Computed values

* Ca2MgP2 (No. 36), evaluated at temperature T = 300 K: r2SCAN third-order force as a percentage of the second-order force for classical thermal displacements 16, four-phonon percentage of the total scattering rate of heat-carrying phonons 4, coherence contribution to lattice thermal conductivity in percent 5
* Zr3SnO8 (P-43m), at 300 K: r2SCAN third-order force as a percentage of the second-order force for classical thermal displacements 12, four-phonon percentage of the total scattering rate of heat-carrying phonons 11, coherence contribution to lattice thermal conductivity in percent 16